Computed values

Within vdW-DF2, a (110) slab of rutile vanadium(IV) oxide (P4$_{2}$/mnm, tetragonal) (6.4 Å film) is found to have an average DOS within approximately ±0.2 eV of the Fermi level of 0.331 states/eV per atom, a spin polarization near E$_{F}$ of 98.43 % and a largest local spin magnetic moment μ$_{spin}$ of 1.080 μB. Within vdW-DF3-opt2, a (10$\bar{1}$0) slab of Y$_{3}$PdIn$_{2}$Al$_{3}$ (P$\bar{6}$2m, hexagonal) (6.2 Å film) is found to have an average DOS within approximately ±0.2 eV of the Fermi level of 0.994 states/eV per atom. A (100) slab of CoPtPdNi (I$\bar{4}$m2, tetragonal) (5.6 Å film) was studied in SOGGA, where its average DOS within approximately ±0.2 eV of the Fermi level equals 1.442 states/eV per atom and its largest local spin magnetic moment μ$_{spin}$ equals 2.095 μB. Within r2SCAN meta-GGA, TaBSe (R$\bar{3}$m, rhombohedral) is found to have an average DOS within approximately ±0.2 eV of the Fermi level of 0.175 states/eV per atom. A (110) slab of Co$_{4}$NiIn$_{5}$ (P4/mmm, tetragonal) (4.4 Å film) was studied in HSE12, where its average DOS within approximately ±0.2 eV of the Fermi level equals 0.252 states/eV per atom, its spin polarization near E$_{F}$ equals 15.81 % and its largest local spin magnetic moment μ$_{spin}$ equals 1.983 μB. A (110) slab of B2 YAl (12.6 Å film) was studied in vdW-DF3-opt1, where its average DOS within approximately ±0.2 eV of the Fermi level equals 0.556 states/eV per atom. Within v2-sregTM, a (11$\bar{2}$0) slab of ZrNiSi (P6$_{3}$mc, hexagonal) (8.0 Å film) is found to have an average DOS within approximately ±0.2 eV of the Fermi level of 0.571 states/eV per atom. Within HSE06 hybrid DFT, the (010) surface of RhNi3Si2 (Pmc21) (20.7 Å film) is found to have an average DOS within approximately ±0.2 eV of the Fermi level of 0.183 states/eV per atom. Within mTASK, a (10$\bar{1}$0) slab of HfRh$_{3}$Ge$_{2}$ (P6$_{3}$/mmc, hexagonal) (3.7 Å film) is found to have an average DOS within approximately ±0.2 eV of the Fermi level of 0.660 states/eV per atom. Within r²SCAN+SOC, the (110) surface of Y4Au3Zn (P4/mmm) (5.0 Å film) is found to have an average DOS within approximately ±0.2 eV of the Fermi level of 0.862 states/eV per atom. Within DFT (PBEsol), the (010) surface of IrNi5 (Amm2) (6.4 Å film) is found to have an average DOS within approximately ±0.2 eV of the Fermi level of 1.685 states/eV per atom, a spin polarization near E$_{F}$ of -49.89 % and a largest local spin magnetic moment μ$_{spin}$ of 0.801 μB. A (10$\bar{1}$0)-oriented slab of Nb$_{2}$IrAl$_{3}$ (about 9 Å thick (on the ordered crystal's own axes), with Cu for the outermost Al) was studied in HSE06 hybrid DFT, where its average DOS within approximately ±0.2 eV of the Fermi level equals 0.362 states/eV per atom. Within r²SCAN+SOC, a (110) slab of IrRhZnSn (F$\bar{4}$3m, cubic) (8.8 Å film) is found to have an average DOS within approximately ±0.2 eV of the Fermi level of 0.545 states/eV per atom. Ti5Fe4Ga (P4/mmm) was studied in DFT (PBEsol), where its average DOS within approximately ±0.2 eV of the Fermi level equals 0.611 states/eV per atom, its polycrystalline shear modulus in the Voigt-Reuss-Hill approximation equals 80.96 GPa, its isotropic Young's modulus in the Voigt–Reuss–Hill (VRH) scheme equals 211.8 GPa, its stiffness matrix element C11 equals 341.1 GPa, its stiffness matrix element C12 equals 88.97 GPa and its stiffness matrix element C13 equals 144.1 GPa. Within r2SCAN meta-GGA, a (11$\bar{2}$0) slab of BaGa (P6$_{3}$/mmc, hexagonal) (14.0 Å film) (remark: doubtful) is found to have an average DOS within approximately ±0.2 eV of the Fermi level of 1.074 states/eV per atom. Within HSEsol, the (10-11) surface of Mg2In7 (P-31m) (8.4 Å film) (remark: doubtful) is found to have an average DOS within approximately ±0.2 eV of the Fermi level of 0.352 states/eV per atom. A (110) slab of PtNiCu$_{3}$ (Imm2, orthorhombic) (6.3 Å film) was studied in AM05, where its average DOS within approximately ±0.2 eV of the Fermi level equals 0.937 states/eV per atom. Within HSE03, a (010) slab of IrIn (C2/m, monoclinic) (8.9 Å film) is found to have an average DOS within approximately ±0.2 eV of the Fermi level of 0.555 states/eV per atom. A (11$\bar{2}$0) slab of CaYSeS (R3m, rhombohedral) (7.9 Å film) was studied in r²SCAN+rVV10, where its average DOS within approximately ±0.2 eV of the Fermi level equals 0.564 states/eV per atom. A (101) slab of LaCr$_{2}$P$_{2}$ (I4/mmm, tetragonal) (7.1 Å film) was studied in r²SCAN+SOC, where its average DOS within approximately ±0.2 eV of the Fermi level equals 0.651 states/eV per atom, its largest local spin magnetic moment μ$_{spin}$ equals 3.173 μB and its largest absolute orbital contribution to an atom's magnetic moment equals 0.015 μB. A (010) film of CaNiAl (about 8 Å thick (on the ordered crystal's own axes), with Co for the outermost Ni) was studied in HSE06 hybrid DFT, where its average DOS within approximately ±0.2 eV of the Fermi level equals 0.552 states/eV per atom, its spin polarization near E$_{F}$ equals -10.61 % and its largest local spin magnetic moment μ$_{spin}$ equals 1.853 μB. Within BEEF-vdW, a (11$\bar{2}$0) slab of Zr$_{2}$TiNbN$_{4}$ (P$\bar{6}$m2, hexagonal) (6.1 Å film) is found to have an average DOS within approximately ±0.2 eV of the Fermi level of 0.464 states/eV per atom. A (100) slab of WMoCr (P4/nmm, tetragonal) (7.6 Å film) was studied in DFT (PBEsol), where its average DOS within approximately ±0.2 eV of the Fermi level equals 0.997 states/eV per atom. Within r²SCAN+SOC, Ba$_{2}$Pd$_{6}$AlSb (R$\bar{3}$m, rhombohedral) is found to have an average DOS within approximately ±0.2 eV of the Fermi level of 0.347 states/eV per atom. Within r2SCAN meta-GGA, Mg$_{2}$Pd$_{2}$In$_{3}$ (C2/m, monoclinic) is found to have an average DOS within approximately ±0.2 eV of the Fermi level of 0.266 states/eV per atom. Within r2SCAN meta-GGA, the (10-10) surface of Sc3Ru2NiSn3 (P-62m) (12.8 Å film) is found to have an average DOS within approximately ±0.2 eV of the Fermi level of 0.793 states/eV per atom. Within DFT-LDA, the (100) surface of Sr2Ni3 (Immm) (8.4 Å film) is found to have an average DOS within approximately ±0.2 eV of the Fermi level of 1.180 states/eV per atom. Pt2NiCu3 (C2/m) was studied in r²SCAN+rVV10, where its average DOS within approximately ±0.2 eV of the Fermi level equals 0.549 states/eV per atom. A (010)-oriented slab of Mg$_{2}$CuNiGe$_{2}$ (about 12 Å thick ({001} on the underlying tetragonal axes), with Cd for the outermost Mg) was studied in mBEEF, where its average DOS within approximately ±0.2 eV of the Fermi level equals 0.510 states/eV per atom. Y$_{3}$C$_{2}$ (R$\bar{3}$m, rhombohedral) was studied in HSE06 hybrid DFT, where its average DOS within approximately ±0.2 eV of the Fermi level equals 0.208 states/eV per atom. Within HSE12, a (10$\bar{1}$1) slab of Co$_{2}$Al$_{3}$ (R$\bar{3}$m, rhombohedral) (9.4 Å film) is found to have an average DOS within approximately ±0.2 eV of the Fermi level of 0.178 states/eV per atom, a spin polarization near E$_{F}$ of 23.60 % and a largest local spin magnetic moment μ$_{spin}$ of 1.884 μB. Within DFT-LDA, a (101) slab of NiGe$_{4}$ (P4/nbm, tetragonal) (7.6 Å film) (remark: doubtful) is found to have an average DOS within approximately ±0.2 eV of the Fermi level of 0.310 states/eV per atom.